Calculated properties

CuPdTeO6 (space group C2/c); r2SCAN; average on-site force constant of Cu 129 N/m; average on-site force constant of Pd 647 N/m; average on-site force constant of Te 645 N/m; average on-site force constant of O 239 N/m
Mg6ZrO8 (space group Fm-3m); r2SCAN; cell volume per atom 10.5 Å³ per atom